Simulation summary

Q: What does r²SCAN+rVV10 give for the Gd2BiO2(101)/BaPdS2(010) interface (remark: this method failed a lab check: work of separation)?
A: The work of interfacial separation is 1.31 J m⁻².

Q: What does r²SCAN+rVV10 give for platinum(111) on TaN-terminated ditantalum nitride (10−11) (ε-Fe2N type) (remark: this method failed its lab check)?
A: The work of separation (WoS) is 3.79 J m⁻², the work of adhesion (limited to the metal's work of cohesion) is 3.79 J m⁻² and the θc is 37 deg.

Task: estimate the r²SCAN+rVV10 result for the SiGe(110)/antimony trisulfide (100) interface.
Answer: work of interfacial separation 1.04 J m⁻², shortest interfacial contact distance 2.14 angstrom and interface dipole potential step ΔV 0.15 eV

Task: estimate the r²SCAN+rVV10 result for the beryllium sulfide (110)/indium arsenide (110) interface.
Answer: work of interfacial separation 0.27 J m⁻², shortest interfacial contact distance 2.38 angstrom and interface dipole potential step ΔV 0.46 eV

Q: What does r²SCAN+rVV10 give for the lanthanum monotelluride (100)/zirconium silicon sulfide (001) interface?
A: The work of interfacial separation is 0.98 J m⁻², the shortest interfacial contact distance is 2.80 angstrom and the CPD is -1.89 eV.

Q: What does r²SCAN+rVV10 give for Pm-3n Nb3Te(110) on F-43m TiNiSn(110) (remark: this method failed a lab check: work of separation)?
A: The work of interfacial separation is 3.84 J m⁻².

Task: estimate the r²SCAN+rVV10 result for Ibam SiS2(010) on I41/a SrMoO4(001).
Answer: work of interfacial separation 0.39 J m⁻², shortest interfacial contact distance 3.10 angstrom and interface dipole potential step ΔV -0.42 eV

Q: What does r²SCAN+rVV10 give for I4/mcm Zr2Ni(101) on C2/c Pd5B2(100)?
A: The work of interfacial separation is 4.22 J m⁻², the shortest interfacial contact distance is 2.44 angstrom and the CPD is -1.28 eV.

Task: estimate the r²SCAN+rVV10 result for silver(001) on yttrium disilicate (110) (thortveitite type) (remark: this method failed a lab check: a work of adhesion's change between two substrates).
Answer: work of separation (WoS) 0.73 J m⁻², work of adhesion (limited to the metal's work of cohesion) 0.73 J m⁻² and θc 116 deg

Q: What does r²SCAN+rVV10 give for the tetragonal molybdenum dioxide (101)/Bi2GeTe4(0001) interface (remark: this method failed a lab check: work of separation)?
A: The work of interfacial separation is 0.59 J m⁻².

Q: What does r²SCAN+rVV10 give for the germanium selenide (001)/SiC2N4(110) interface?
A: The work of interfacial separation is 0.25 J m⁻², the shortest interfacial contact distance is 1.94 angstrom and the interface dipole potential step ΔV is 0.05 eV.

Task: estimate the r²SCAN+rVV10 result for Pb(001) on Si-ended CoSi(111) (FeSi structure).
Answer: work of separation (WoS) 1.86 J m⁻², work of adhesion (limited to the metal's work of cohesion) 0.93 J m⁻², θc 0 deg and separation between the metal and substrate slabs 1.53 angstrom

Task: estimate the r²SCAN+rVV10 result for zinc(0001) on WC-terminated ditungsten carbide (110) (ζ-Fe2N type).
Answer: work of separation (WoS) 2.66 J m⁻², work of adhesion (limited to the metal's work of cohesion) 1.15 J m⁻², θc 0 deg and separation between the metal and substrate slabs 1.68 angstrom

Q: What does r²SCAN+rVV10 give for the titanium(10-10)/V3S(100) interface?
A: The work of interfacial separation is 4.19 J m⁻², the shortest interfacial contact distance is 2.36 angstrom and the CPD is 0.44 eV.

Task: estimate the r²SCAN+rVV10 result for the Ti3B4(001)/zirconium molybdate (001) interface (remark: this method failed a lab check: work of separation).
Answer: work of interfacial separation 2.88 J m⁻²

Q: What does r²SCAN+rVV10 give for the Ta4AlC3(0001)/ThNi2(10-11) interface?
A: The work of interfacial separation is 3.90 J m⁻², the shortest interfacial contact distance is 2.53 angstrom and the CPD is 1.55 eV.

Q: What does r²SCAN+rVV10 give for the iron(110)/yttrium orthovanadate (100) interface (remark: this method failed a lab check: work of separation)?
A: The work of interfacial separation is 1.27 J m⁻².

Task: estimate the r²SCAN+rVV10 result for CuZn(110) on V-terminated trivanadium silicide (001) (A15 type).
Answer: work of separation (WoS) 3.29 J m⁻², work of adhesion (limited to the metal's work of cohesion) 3.23 J m⁻², θc 0 deg and separation between the metal and substrate slabs 1.31 angstrom

Task: estimate the r²SCAN+rVV10 result for the orthorhombic barium titanate (100)/cesium lead chloride (100) interface.
Answer: work of interfacial separation 1.12 J m⁻², shortest interfacial contact distance 2.56 angstrom and interface dipole potential step ΔV -0.11 eV

Q: What does r²SCAN+rVV10 give for the lanthanum dihydride (110)/zinc oxide (11-20) interface (remark: this method failed a lab check: work of separation)?
A: The work of interfacial separation is 1.88 J m⁻².

Q: What does r²SCAN+rVV10 give for the magnesium selenide (100)/zinc oxide (11-20) interface?
A: The work of interfacial separation is 1.92 J m⁻², the shortest interfacial contact distance is 2.03 angstrom and the interface dipole potential step ΔV is -0.34 eV.

Task: estimate the r²SCAN+rVV10 result for the strontium pyrotantalate (010)/bismuth oxyselenide (103) interface.
Answer: work of interfacial separation 0.66 J m⁻², shortest interfacial contact distance 2.45 angstrom and interface dipole potential step ΔV -0.26 eV

Q: What does r²SCAN+rVV10 give for CuZn(110) on Si-terminated trivanadium silicide (111) (A15 type)?
A: The work of separation (WoS) is 3.29 J m⁻², the work of adhesion (limited to the metal's work of cohesion) is 3.23 J m⁻², the θc is 0 deg and the separation between the metal and substrate slabs is 1.47 angstrom.

Q: What does r²SCAN+rVV10 give for the Zr2Se(100)/SrZnF4(112) interface (remark: this method failed a lab check: work of separation)?
A: The work of interfacial separation is 1.08 J m⁻².